{"compound": "Ga₂ScY₂", "space_group": "P4/mbm", "method": "r2SCAN", "reflectance (450 nm) [%]": 42, "reflectance (550 nm) [%]": 42, "reflectance (633 nm) [%]": 56, "reflectance (650 nm) [%]": 58}
{"compound": "Ni₂NbTi", "space_group": "P4/mmm", "method": "r2SCAN", "reflectance (450 nm) [%]": 48, "reflectance (550 nm) [%]": 45, "reflectance (633 nm) [%]": 52, "reflectance (650 nm) [%]": 55}
{"compound": "SrNi2Sn2", "space_group": "P4/nmm", "method": "r2SCAN", "reflectance (450 nm) [%]": 41, "reflectance (550 nm) [%]": 47, "reflectance (633 nm) [%]": 59, "reflectance (650 nm) [%]": 60}
{"compound": "Ga₃Ba", "space_group": "P6₃/mmc", "method": "r2SCAN", "reflectance (450 nm) [%]": 56, "reflectance (550 nm) [%]": 56, "reflectance (633 nm) [%]": 54, "reflectance (650 nm) [%]": 55}
{"compound": "AuRh₅Mg₂B₂", "space_group": "P4/mbm", "method": "r2SCAN", "reflectance (450 nm) [%]": 51, "reflectance (550 nm) [%]": 58, "reflectance (633 nm) [%]": 57, "reflectance (650 nm) [%]": 57}
{"compound": "Cr₃Nb₂Si", "space_group": "P6₃/mmc", "method": "r2SCAN", "reflectance (450 nm) [%]": 59, "reflectance (550 nm) [%]": 60, "reflectance (633 nm) [%]": 62, "reflectance (650 nm) [%]": 62}
{"compound": "Co3Ir", "space_group": "Pmm2", "method": "r2SCAN", "reflectance (450 nm) [%]": 68, "reflectance (550 nm) [%]": 66, "reflectance (633 nm) [%]": 67, "reflectance (650 nm) [%]": 68}
{"compound": "Sr3Ca2Rh2", "space_group": "C2/m", "method": "r2SCAN", "reflectance (450 nm) [%]": 49, "reflectance (550 nm) [%]": 49, "reflectance (633 nm) [%]": 54, "reflectance (650 nm) [%]": 55}
{"compound": "PtIrNi₂", "space_group": "P4/mmm", "method": "r2SCAN", "reflectance (450 nm) [%]": 73, "reflectance (550 nm) [%]": 75, "reflectance (633 nm) [%]": 76, "reflectance (650 nm) [%]": 77}
{"compound": "Pt₂Ni₅Mo₂", "space_group": "C2/m", "method": "r2SCAN", "reflectance (450 nm) [%]": 67, "reflectance (550 nm) [%]": 69, "reflectance (633 nm) [%]": 68, "reflectance (650 nm) [%]": 67}
{"compound": "In₂ZnSr₂", "space_group": "C2/m", "method": "r2SCAN", "reflectance (450 nm) [%]": 51, "reflectance (550 nm) [%]": 53, "reflectance (633 nm) [%]": 58, "reflectance (650 nm) [%]": 59}
{"compound": "Ga₂In₃Mg", "space_group": "C2/m", "method": "r2SCAN", "reflectance (450 nm) [%]": 84, "reflectance (550 nm) [%]": 83, "reflectance (633 nm) [%]": 82, "reflectance (650 nm) [%]": 82}
{"compound": "CuThSi", "space_group": "P6̄m2", "method": "r2SCAN", "reflectance (450 nm) [%]": 51, "reflectance (550 nm) [%]": 49, "reflectance (633 nm) [%]": 50, "reflectance (650 nm) [%]": 50}
{"compound": "AuMg₆Li₂", "space_group": "P3̄m1", "method": "r2SCAN", "reflectance (450 nm) [%]": 75, "reflectance (550 nm) [%]": 76, "reflectance (633 nm) [%]": 77, "reflectance (650 nm) [%]": 77}
{"compound": "BiSr₃Te₄", "space_group": "I4/mmm", "method": "r2SCAN+rVV10", "reflectance (450 nm) [%]": 22, "reflectance (550 nm) [%]": 14, "reflectance (633 nm) [%]": 16, "reflectance (650 nm) [%]": 32}
{"compound": "PtSc₃N", "space_group": "Pnma", "method": "r2SCAN", "reflectance (450 nm) [%]": 33, "reflectance (550 nm) [%]": 32, "reflectance (633 nm) [%]": 36, "reflectance (650 nm) [%]": 37}
{"compound": "Ag₂Pd₅Mg", "space_group": "I4/mmm", "method": "r2SCAN", "reflectance (450 nm) [%]": 56, "reflectance (550 nm) [%]": 61, "reflectance (633 nm) [%]": 63, "reflectance (650 nm) [%]": 64}
{"compound": "Ir₂PaCa₂", "space_group": "C2/c", "method": "r2SCAN", "reflectance (450 nm) [%]": 46, "reflectance (550 nm) [%]": 48, "reflectance (633 nm) [%]": 48, "reflectance (650 nm) [%]": 48}
{"compound": "Ga₈Pd₃Y₃", "space_group": "Immm", "method": "r2SCAN", "reflectance (450 nm) [%]": 55, "reflectance (550 nm) [%]": 58, "reflectance (633 nm) [%]": 59, "reflectance (650 nm) [%]": 59}
{"compound": "AgZr₂N", "space_group": "Cmcm", "method": "r2SCAN", "reflectance (450 nm) [%]": 46, "reflectance (550 nm) [%]": 53, "reflectance (633 nm) [%]": 56, "reflectance (650 nm) [%]": 57}
{"compound": "Mg₂EuH₆", "space_group": "P4/mmm", "method": "r2SCAN", "reflectance (450 nm) [%]": 11, "reflectance (550 nm) [%]": 14, "reflectance (633 nm) [%]": 14, "reflectance (650 nm) [%]": 13}
{"compound": "PdCoRe₆", "space_group": "P6̄m2", "method": "r2SCAN", "reflectance (450 nm) [%]": 62, "reflectance (550 nm) [%]": 58, "reflectance (633 nm) [%]": 56, "reflectance (650 nm) [%]": 57}
{"compound": "Rh₄TiLa₂Si₃", "space_group": "P4̄m2", "method": "r2SCAN", "reflectance (450 nm) [%]": 46, "reflectance (550 nm) [%]": 51, "reflectance (633 nm) [%]": 45, "reflectance (650 nm) [%]": 46}
{"compound": "La8P3OTe4", "space_group": "R-3m", "method": "r2SCAN+rVV10", "reflectance (450 nm) [%]": 26, "reflectance (550 nm) [%]": 24, "reflectance (633 nm) [%]": 17, "reflectance (650 nm) [%]": 16}
{"compound": "Sc₂SbSe", "space_group": "Pmmn", "method": "r2SCAN", "reflectance (450 nm) [%]": 38, "reflectance (550 nm) [%]": 36, "reflectance (633 nm) [%]": 35, "reflectance (650 nm) [%]": 35}
{"compound": "SnAl₂Ir₂RhY₃", "space_group": "Amm2", "method": "r2SCAN", "reflectance (450 nm) [%]": 53, "reflectance (550 nm) [%]": 49, "reflectance (633 nm) [%]": 48, "reflectance (650 nm) [%]": 51}
{"compound": "Ni₃Mg₂Ge₂", "space_group": "R3m", "method": "r2SCAN", "reflectance (450 nm) [%]": 32, "reflectance (550 nm) [%]": 43, "reflectance (633 nm) [%]": 51, "reflectance (650 nm) [%]": 52}
{"compound": "PdMgBa", "space_group": "Pnma", "method": "r2SCAN", "reflectance (450 nm) [%]": 47, "reflectance (550 nm) [%]": 44, "reflectance (633 nm) [%]": 56, "reflectance (650 nm) [%]": 57}
{"compound": "Zn₃AuSc", "space_group": "Imm2", "method": "r2SCAN", "reflectance (450 nm) [%]": 57, "reflectance (550 nm) [%]": 53, "reflectance (633 nm) [%]": 57, "reflectance (650 nm) [%]": 57}
{"compound": "Zn₂LaSr₂As₄", "space_group": "C2/m", "method": "r2SCAN+rVV10", "reflectance (450 nm) [%]": 42, "reflectance (550 nm) [%]": 38, "reflectance (633 nm) [%]": 33, "reflectance (650 nm) [%]": 33}
{"compound": "HfTiP2", "space_group": "P-6m2", "method": "r2SCAN", "reflectance (450 nm) [%]": 42, "reflectance (550 nm) [%]": 50, "reflectance (633 nm) [%]": 53, "reflectance (650 nm) [%]": 53}
{"compound": "La4Ag2GaAl", "space_group": "R-3m", "method": "r2SCAN", "reflectance (450 nm) [%]": 55, "reflectance (550 nm) [%]": 57, "reflectance (633 nm) [%]": 54, "reflectance (650 nm) [%]": 54}